DFT results

Sr2Hg4CdIn (R-3m), ε_[1-100] = +1.6%, uniaxial
functional: PET-MAD-S 1.6 (machine-learned potential)
V/N: 26.5 Å³/atom

LiAgF2 (R-3m)
functional: PET-MAD-S 1.6 (machine-learned potential)
V/N: 11.0 Å³/atom

Pb2SnCd2S5 (R3m)
functional: TPSS
V/N: 23.7 Å³/atom

WPtS4 (R3m)
functional: PBE+D3(BJ)
V/N: 18.0 Å³/atom

ZrSi5N8 (Pm), -1.5% biaxial strain in the (010) plane
functional: PET-OMAD-S (machine-learned potential)
V/N: 11.2 Å³/atom

Ag5CuSn2 (Pm), ε_[010] = +1%, uniaxial
functional: DFT (PBEsol)
V/N: 17.6 Å³/atom

PdCo2Ni (P4/mmm)
functional: PET-OMat-S (machine-learned potential)
V/N: 12.1 Å³/atom

GaAl3O6 (R3)
functional: DFT (PBEsol)
V/N: 8.9 Å³/atom